TM gives Gd substituting for Nb in fergusonite YNbO4 (C2/c) (1 in 4) a net spin moment of the cell of 5 μB and a largest spin moment on one atom of 6.686 μB.
AM05 predicts that Sc_Ta in orthorhombic lanthanum tantalate (1-in-4 replacement) has a net spin moment of the cell of 2 μB and a largest spin moment on one atom of 0.574 μB.
HSE06 gives In_P (q = 0) (site 1 of 3) in In₄Al₂P₃As₃ (#156) (calculated in a cell of 48 atoms) (remark: doubtful) a net spin moment of the cell of 0.500 μB and a largest spin moment on one atom of 0.095 μB.
MS1 predicts that a neutral Ca interstitial in Ca4Sb2S (I-42d) (28-atom cell) (remark: doubtful) has a net spin moment of the cell of 1.991 μB.
r²SCAN+rVV10 gives In substituting for Sn (next to 5 S and 1 Te) in Sn4S6SeTe (Cm) (1 in 8) a net spin moment of the cell of 1 μB and a largest spin moment on one atom of 0.329 μB.
r²SCAN+D3(BJ) predicts that As_Se in AlSeI (#12) (1-in-12 replacement) (remark: doubtful) has a net spin moment of the cell of 0.333 μB and a largest spin moment on one atom of 0.058 μB.
r2SCAN gives Hᵢ (q = 0) in diamond (carbon) (calculated in a cell of 54 atoms) a net spin moment of the cell of 1 μB and a largest spin moment on one atom of 0.314 μB.
PBE0-1/3 predicts that Mo_In (q = 0) in Mo₃InS₃ (#176) (calculated in a cell of 28 atoms) has a net spin moment of the cell of 5 μB and a largest spin moment on one atom of 3.139 μB.
HSE12 gives a neutral In vacancy (6-fold site) in MnSnIn4S8 (R3m) (28-atom cell) (remark: not the ground state) a net spin moment of the cell of 8.807 μB and a largest spin moment on one atom of 4.154 μB.
r²SCAN+rVV10 gives Va_Be (q = 0) in BeZnS₂ (#122) (calculated in a cell of 32 atoms) (remark: doubtful: the moment doesn't fit the electron count, so bands are partly filled on this k-mesh) a net spin moment of the cell of 1.186 μB and a largest spin moment on one atom of 0.156 μB.
r²SCAN+rVV10 predicts that Va_O (q = 0) (4-fold site) in TiBi₂FeO₆ (#146) (calculated in a cell of 30 atoms) has a net spin moment of the cell of 12 μB and a largest spin moment on one atom of 3.473 μB.
r2SCAN predicts that Co_Sc (q = 0) (12-fold site) in Sc₂Co₁₂P₇ (#174) (calculated in a cell of 42 atoms) has a net spin moment of the cell of 13.48 μB and a largest spin moment on one atom of 1.853 μB.
HSE03 gives Mn_Sc (14-fold site) in Mg₅Sc₃ (#65) (1-in-12 replacement) (remark: doubtful) a net spin moment of the cell of 4.15 μB.
GAM predicts that Fe_Cd in chalcopyrite cadmium tin arsenide (#122) (1-in-8 replacement) has a net spin moment of the cell of 4.073 μB and a largest spin moment on one atom of 3.250 μB.
r²SCAN+rVV10 predicts that Rh_Te in InSiTe₃ (#162) (1-in-18 replacement) has a net spin moment of the cell of 1 μB and a largest spin moment on one atom of 0.532 μB.
HSE12s predicts that Va_Sb (q = 0) in Ga₄PAs₂Sb (#6) (calculated in a cell of 32 atoms) (remark: doubtful) has a net spin moment of the cell of 1 μB.